First-principles data

GaAl6P4As3 [R3m]
functional: PET-OMat-S (machine-learned potential)
formation energy: -0.53 eV per atom

MgCdHg2Se4 [Pm]
functional: PET-MAD-S 1.6 (machine-learned potential)
formation energy: -0.68 eV per atom

HfVSi2O7 [C2]
functional: SCAN
remark: doubtful: it includes the strain energy of another functional's geometry
formation energy: -3.16 eV per atom

MgAg2SnSe4 [I-4]
functional: DFT (PBEsol)
formation energy: -0.45 eV per atom

gallium orthoniobate [I-4m2]
functional: MS2
remark: doubtful: it includes the strain energy of another functional's geometry
formation energy: -2.31 eV per atom

CuAu5 [Cmmm]
functional: r2SCAN+rVV10
formation energy: -0.01 eV per atom

CaTiIr [P4/nmm]
functional: hybrid DFT (HSE06)
remark: doubtful: it includes the strain energy of another functional's geometry
formation energy: -0.62 eV per atom

BaCo2Si2 [I4/mmm]
functional: PET-OMat-S (machine-learned potential)
formation energy: -0.47 eV per atom

RbNaSe [P4/nmm]
functional: r2SCAN+D4
formation energy: -1.29 eV per atom

TaW2CN2 [Cm]
functional: DFT (r2SCAN)
formation energy: -0.62 eV per atom

Cu2Ag [P-3m1]
functional: r2SCAN+SOC
formation energy: 0.14 eV per atom

Ta2SiGe3 [Cm]
functional: DFT (r2SCAN)
formation energy: -0.19 eV per atom